Computed values

optB88-vdW gives Ca2RuIrO6 [C2/m] (remark: doubtful) an energy of mixing from CaIrO3 and CaRuO3 in the Cmcm structure of 0.744 meV/atom.